DFT results

1. CdMg5Te6 (No. 5): HSE06@PBE calculated minimum direct band gap 1.822 eV
2. ZrCl4 (P2/c), -1.5% uniaxial strain along [010]: PBE0@PBE calculated minimum direct band gap 5.912 eV
3. ZrSiO4 (Cmc21): HSE06@PBE calculated minimum direct band gap 6.486 eV
4. Na2LiS3 (Amm2), +2% biaxial strain in the (001) plane: HSE06 calculated minimum direct band gap 2.739 eV
5. In2GaAl3N6 (No. 8), +1.2% [100] uniaxial strain: PBE+D3(BJ) calculated minimum direct band gap 1.561 eV
6. Pb2HfTiO6 (I4mm): PBEsol calculated minimum direct band gap 2.579 eV
7. Rb4Ca3CdCl12 (No. 229), +0.75% [001] uniaxial strain: HSE06@PBE calculated minimum direct band gap 6.181 eV
8. ordered Sc0.6Ga0.4N (No. 139), fixed Sc3In2N5 cell: LAK calculated minimum direct band gap 1.050 eV